Sr2CoCrO8 (space group P-1)
functional: r2SCAN meta-GGA
calculated density: 4.03 g/cm^3
cohesive energy: 4.89 eV per atom